First-principles data

We ran DFT (PBE) on Hf2ZrCN2 (space group I4/mmm) (-1.6% biaxial strain in the (001) plane) and found that its lattice strain Δd/d0 of the (001) planes is 0.705 %. When double perovskite strontium copper tellurate (+2.4% biaxial strain in the (001) plane) is calculated with r2SCAN meta-GGA, the lattice strain Δd/d0 of the (001) planes is -2.981 %. We ran DFT-LDA on tetragonal pentatantalum trisilicide (-0.5% biaxial strain in the (001) plane) and found that its lattice strain Δd/d0 of the (001) planes is 0.401 %. We ran DFT (PBE) on Sr2TiNbO6 (space group P4/mmm) (-3% biaxial strain in the (001) plane) and found that its lattice strain Δd/d0 of the (001) planes is 1.882 %. We ran DFT-LDA on ZrSi5N8 (space group I-4) (+1.5% biaxial strain in the (001) plane) and found that its lattice strain Δd/d0 of the (001) planes is -2.297 %. We ran DFT (PBE) on Ni3Ag3Sn2 (space group Pm) (+3.6% biaxial strain in the (001) plane) and found that its lattice strain Δd/d0 of the (001) planes is -3.617 %. We ran DFT (PBEsol) on Ni3Fe (space group I4/mmm) (-2.4% biaxial strain in the (001) plane) and found that its lattice strain Δd/d0 of the (001) planes is 2.751 %. We ran DFT (PBEsol) on NaLiH2 (space group P4/mmm) (-2% biaxial strain in the (001) plane) and found that its lattice strain Δd/d0 of the (001) planes is 0.825 %. We ran DFT (PBE) on Na2TaNbO6 (space group P4/mmm) (-1% biaxial strain in the (001) plane) and found that its lattice strain Δd/d0 of the (001) planes is 0.342 %. We ran DFT (PBE) on HfGeSi4N8 (space group I-4) (-3% biaxial strain in the (001) plane) and found that its lattice strain Δd/d0 of the (001) planes is 4.460 %. When Sr3GaNbO7 (space group I4mm) (+2% biaxial strain in the (001) plane) is calculated with DFT (PBEsol), the lattice strain Δd/d0 of the (001) planes is -2.029 %. When LaIrSi3 (space group I4mm) (-1% biaxial strain in the (001) plane) is calculated with r2SCAN meta-GGA, the lattice strain Δd/d0 of the (001) planes is 0.715 %. When ZrNbN2 (space group P4/mmm) (-0.5% biaxial strain in the (001) plane) is calculated with DFT (PBEsol), the lattice strain Δd/d0 of the (001) planes is 0.223 %. We ran DFT (PBE) on ordered Hf0.25Zr0.75O2 (space group P-4m2) (+0.8% biaxial strain in the (001) plane) and found that its lattice strain Δd/d0 of the (001) planes is -0.310 %. We ran DFT (PBEsol) on GeSi2 (space group I-4m2) (+1% biaxial strain in the (001) plane) and found that its lattice strain Δd/d0 of the (001) planes is -0.796 %. We ran PBE+D3(BJ) on ordered Bi2S1.5Te1.5 (space group R3m) (+1.5% biaxial strain in the (001) plane) and found that its lattice strain Δd/d0 of the (001) planes is -1.769 %.